{"compound": "amorphous Si54N31C15 at 2.881 g/cm³", "method": "r2SCAN with HSE06's shift", "remark": "a learned potential made the glass; this method failed a lab check: refractive index", "refractive index at 633 nm": 2.690}